{"formula": "Sb3 Se1 Te1", "sg": "P2/m, monoclinic", "xc": "SG4", "remark": "doubtful: the cells may differ in a second way, such as a distortion that only some of them made, so their differences needn't come from the stated change", "alloy formation enthalpy from the R-3m parent compounds Sb3Te2 and Sb3Se2 [meV/atom]": 5.171}